We ran DFT-HSE06 on In on Zn's site next to a vacancy of Se in zinc-blende ZnSe [F-43m] (in its lowest form at each charge) (remark: it may have changed its form; not checked against measurements) and found that its change in formation energy at -2% biaxial strain in the (001) plane in the most favourable orientation (charge +1, Fermi level at the valence band top) is 37 meV and its change in formation energy at -1% strain under uniaxial stress along [110] in the most favourable orientation (charge +1, Fermi level at the valence band top) is 39 meV.